First-principles data

Formula  System  Functional  Zero-point energy contribution to the activation energy from the adsorbed state [eV]  Difference in zero-point vibrational energy between the transition state and the separated reactants [eV]  Zero-point energy contribution to the adsorption energy prior to reaction [eV]  Zero-point contribution to the reaction energy, referenced to the separated reactants and taken to the product [eV]
Si(111) covered by 1 ML H (one per top Si atom)  etch step (*Si)3SiH + CF2(g) → (*Si)2SiH-CF2-*Si (CF2 inserting into the Si-Si back bond), in-plane supercell area: 1.15 nm2  r2SCAN+rVV10  0.05  0.07  0.01  0.11